## Al$_{3}$InP$_{4}$ (No. 215), lanthanum on the aluminum site, chemically ordered alloy, elemental reservoirs (Δμ$_{i}$ = 0 for all species)
r2SCAN with HSE06 band edges results
remark: not converged with the cell's size; not checked against measurements
defect formation energy with E$_{F}$ halfway between the VBM and CBM: 0.24 eV
energetically most favorable charge state, Fermi level halfway between VBM and CBM: 0.00 e

## BiSbTe$_{3}$ (No. 10), silver interstitial, chemically ordered alloy, elemental reservoirs (Δμ$_{i}$ = 0 for all species)
HSE06 hybrid DFT results
remark: an unsure finite-size correction; a lower state may be missing; not checked against measurements
defect formation energy with E$_{F}$ halfway between the VBM and CBM: 0.32 eV
energetically most favorable charge state, Fermi level halfway between VBM and CBM: 1 e
formation energy at the VBM for charge state +1: 0.00 eV

## Zn$_{4}$SeS$_{3}$ (No. 215), chlorine on the sulfur site, chemically ordered alloy, elemental reservoirs (Δμ$_{i}$ = 0 for all species)
rev-vdW-DF2 with HSE06 band edges results
remark: not checked against measurements
defect formation energy with E$_{F}$ halfway between the VBM and CBM: 0.03 eV
energetically most favorable charge state, Fermi level halfway between VBM and CBM: 1 e

## Zn$_{3}$MgSe$_{4}$ (No. 215), nickel on the zinc site, chemically ordered alloy, elemental reservoirs (Δμ$_{i}$ = 0 for all species)
rev-vdW-DF2 with HSE06 band edges results
remark: not checked against measurements
defect formation energy with E$_{F}$ halfway between the VBM and CBM: 1.88 eV
energetically most favorable charge state, Fermi level halfway between VBM and CBM: 0.00 e

## cubic Sc2O3 (Ia-3), Fe on Sc's site, on the 8a site with 6 O neighbours at a mean 2.12 Å, with the pure elements as reservoirs
r2SCAN with HSE06 band edges results
remark: not checked against measurements
defect formation energy with E$_{F}$ halfway between the VBM and CBM: 5.83 eV
energetically most favorable charge state, Fermi level halfway between VBM and CBM: 0.00 e

## tetragonal TiPbO$_{3}$ (No. 99), potassium on the titanium site, using elemental reference phases for the atomic chemical potentials
HSE06 hybrid DFT results
remark: a hybrid suits this metal reservoir poorly; not checked against measurements
defect formation energy with E$_{F}$ halfway between the VBM and CBM: 7.32 eV
energetically most favorable charge state, Fermi level halfway between VBM and CBM: -3 e
formation energy at the VBM for charge state -1: 11.05 eV
formation energy at the VBM for charge state -3: 11.99 eV

## Zn$_{7}$MgSe$_{8}$ (No. 216), chlorine interstitial, chemically ordered alloy, elemental reservoirs (Δμ$_{i}$ = 0 for all species)
rev-vdW-DF2 with HSE06 band edges results
remark: a lower state may be missing; not checked against measurements
defect formation energy with E$_{F}$ halfway between the VBM and CBM: 1.11 eV
energetically most favorable charge state, Fermi level halfway between VBM and CBM: 1 e

## cubic GaSb, bismuth on the gallium site, using elemental reference phases for the atomic chemical potentials
rev-vdW-DF2 with HSE06 band edges results
remark: an unsure finite-size correction; not checked against measurements
defect formation energy with E$_{F}$ halfway between the VBM and CBM: 1.73 eV
energetically most favorable charge state, Fermi level halfway between VBM and CBM: 0.00 e